Computed values

formula; space group; theory; mixing energy relative to ZnSe and HgSe in the F-43m structure [meV/atom]
cubic ordered Zn₀.₂₅Hg₀.₇₅Se; P-43m; PBE; 11.82